Ba<sub>2</sub>ZnBi<sub>2</sub> (space group Ibam, no. 72), +3% biaxial strain in the (010) plane by DFT-PBE => longest distance from Zn to its first shell of neighbours 2.924 Å, strain normal to the (010) plane -1.180 %
Na2Zn2O3 (space group P21/c), -1.2% biaxial strain in the (100) plane by DFT-r2SCAN => longest distance from Zn to its first shell of neighbours 2.033 Å
Mg2Zn2TeSe3 (space group Fmm2), -0.75% biaxial strain in the (001) plane by DFT-PBE => longest distance from Zn to its first shell of neighbours 2.650 Å, strain normal to the (001) plane 0.897 %
Zn<sub>5</sub>Se<sub>3</sub>Te<sub>2</sub> (space group Imm2, no. 44), +1% uniaxial strain along [001] by DFT-r2SCAN => longest distance from Zn to its first shell of neighbours 2.636 Å, mean transverse strain -0.347 %
CdZnW<sub>2</sub>O<sub>8</sub> (space group P2, no. 3), +2.4% uniaxial strain along [100] by DFT-PBEsol => longest distance from Zn to its first shell of neighbours 2.316 Å, mean transverse strain -0.818 %
zinc germanium nitride (space group Ima2, no. 46), at 15 GPa by DFT-r2SCAN => longest distance from Zn to its first shell of neighbours 2.070 Å, change in volume -16.69 %
Mg3Zn5O8 (space group Cm), -0.75% biaxial strain in the (100) plane by DFT-PBEsol => longest distance from Zn to its first shell of neighbours 1.988 Å, strain normal to the (100) plane 0.811 %
CaCdZn2O4 (space group Amm2), -1.5% biaxial strain in the (010) plane by DFT-PBEsol => longest distance from Zn to its first shell of neighbours 2.002 Å, strain normal to the (010) plane 1.903 %
MgZnSn<sub>4</sub>O<sub>10</sub> (space group Amm2, no. 38), -2% biaxial strain in the (001) plane by DFT-r2SCAN => longest distance from Zn to its first shell of neighbours 2.290 Å, strain normal to the (001) plane 1.565 %
Na<sub>2</sub>ZnSi<sub>2</sub>O<sub>6</sub> (space group Fdd2, no. 43), +0.75% uniaxial strain along [010] by DFT-PBE => longest distance from Zn to its first shell of neighbours 1.988 Å, mean transverse strain -0.260 %
Mg<sub>6</sub>ZnO<sub>7</sub> (space group C2/m, no. 12), -0.5% biaxial strain in the (100) plane by DFT-PBEsol => longest distance from Zn to its first shell of neighbours 2.135 Å, strain normal to the (100) plane 0.232 %
Nd<sub>2</sub>Zn<sub>3</sub>Tl<sub>3</sub> (space group Pmmm, no. 47) by DFT-PBE => longest distance from Zn to its first shell of neighbours 3.400 Å
monoclinic zinc tungstate, +1.5% uniaxial strain along [100] by DFT-PBEsol => longest distance from Zn to its first shell of neighbours 2.200 Å, mean transverse strain -0.479 %
MnZnSe<sub>2</sub> (space group C2/m, no. 12), -2% biaxial strain in the (001) plane by DFT-PBEsol => longest distance from Zn to its first shell of neighbours 2.630 Å, strain normal to the (001) plane 1.911 %
MgCd2Zn2O5 (space group C2/m), -1.5% uniaxial strain along [100] by DFT-PBE => longest distance from Zn to its first shell of neighbours 2.329 Å, mean transverse strain 0.547 %
CdZnGa<sub>4</sub>O<sub>8</sub> (space group C2/m, no. 12), -0.5% biaxial strain in the (001) plane by DFT-PBE => longest distance from Zn to its first shell of neighbours 2.188 Å, strain normal to the (001) plane 0.395 %
GdPt<sub>2</sub>AgZn<sub>2</sub> (space group Imm2, no. 44), +1.2% biaxial strain in the (001) plane by DFT-PBE => longest distance from Zn to its first shell of neighbours 3.282 Å, strain normal to the (001) plane -1.167 %
CdZn<sub>3</sub>O<sub>4</sub> (space group Cm, no. 8), +2.25% biaxial strain in the (001) plane by DFT-PBE => longest distance from Zn to its first shell of neighbours 2.081 Å, strain normal to the (001) plane -2.527 %
HgZnPI (space group Pmm2, no. 25), +2% biaxial strain in the (001) plane by DFT-PBEsol => longest distance from Zn to its first shell of neighbours 2.338 Å, strain normal to the (001) plane -2.199 %
MgZn3O4 (space group Amm2), -1% uniaxial strain along [100] by DFT-PBEsol => longest distance from Zn to its first shell of neighbours 2.018 Å, mean transverse strain 0.464 %
Zn<sub>4</sub>SSe<sub>2</sub>Te (space group Pmm2, no. 25) by DFT-PBEsol => longest distance from Zn to its first shell of neighbours 2.577 Å
Mg5ZnO6 (space group C2/m), -1% biaxial strain in the (001) plane by DFT-PBE => longest distance from Zn to its first shell of neighbours 2.157 Å, strain normal to the (001) plane 0.486 %
CdHg<sub>2</sub>Zn<sub>2</sub>Te<sub>5</sub> (space group Imm2, no. 44), +1.5% uniaxial strain along [100] by DFT-PBEsol => longest distance from Zn to its first shell of neighbours 2.673 Å, mean transverse strain -0.481 %
NaZnO<sub>4</sub> (space group P2/m, no. 10), -0.75% uniaxial strain along [010] by DFT-PBEsol => longest distance from Zn to its first shell of neighbours 2.103 Å, mean transverse strain 0.229 %
MgHgZnTe3 (space group Imm2), -1% uniaxial strain along [010] by DFT-PBEsol => longest distance from Zn to its first shell of neighbours 2.652 Å, mean transverse strain 0.329 %
Pt<sub>10</sub>Zn<sub>3</sub>Sn<sub>3</sub> (space group Amm2, no. 38) by DFT-PBEsol => longest distance from Zn to its first shell of neighbours 3.086 Å
Zn<sub>5</sub>SeTe<sub>4</sub> (space group Imm2, no. 44), +2.25% biaxial strain in the (001) plane by DFT-r2SCAN => longest distance from Zn to its first shell of neighbours 2.677 Å, strain normal to the (001) plane -2.602 %
MgZnSi<sub>2</sub>N<sub>4</sub> (space group P2<sub>1</sub>, no. 4), +0.75% biaxial strain in the (001) plane by DFT-PBEsol => longest distance from Zn to its first shell of neighbours 2.069 Å, strain normal to the (001) plane -0.572 %
orthorhombic zinc dichloride, -2.4% uniaxial strain along [010] by DFT-PBEsol => longest distance from Zn to its first shell of neighbours 2.270 Å, mean transverse strain 0.489 %
CdZn<sub>3</sub>Se<sub>2</sub>Te<sub>2</sub> (space group Pm, no. 6), at 1 GPa by DFT-r2SCAN => longest distance from Zn to its first shell of neighbours 2.642 Å, change in volume -1.804 %
MgZnSnO<sub>4</sub> (space group Imma, no. 74), +2.4% biaxial strain in the (001) plane by DFT-PBEsol => longest distance from Zn to its first shell of neighbours 2.127 Å, strain normal to the (001) plane -3.536 %
CdZn<sub>2</sub>O<sub>3</sub> (space group Imm2, no. 44), +2% biaxial strain in the (001) plane by DFT-PBEsol => longest distance from Zn to its first shell of neighbours 1.991 Å, strain normal to the (001) plane -3.337 %